| formula | symmetry | system | functional | relative energy of the half-Heusler form by the RPA [meV per atom] | absolute RPA energy difference from the half-Heusler form [meV per atom] |
|---|---|---|---|---|---|
| strontium gold phosphide (SrAuP) | P6₃/mmc, #194 | - | the RPA on a second structure type (on r²SCAN's orbitals) | 332 | 332 |
| NaCaBi intermetallic | P4/nmm, #129 | type: half-Heusler | the RPA on a second structure type (on r²SCAN's orbitals) | 8 | 8 |